Compound & System & Method & Remark & Isotropic ⁷⁵As hyperfine coupling a [MHz] & Axial ⁷⁵As hyperfine coupling b (A∥ = a + 2b) [MHz] \\
\hline
GaAs (gallium(III) arsenide) & Ga_As-O_As, charge 0, spin 1/2, about C1 symmetry, nucleus: As with 4 Ga at 2.44 to 2.60 Å, 3.8 Å from the atom with the most spin & PBEsol on HSE06 geometries & the isotropic part lacks core polarization; in a test radical the isotropic part was over 25% off the all-electron value & 35.7 & 7.98 \\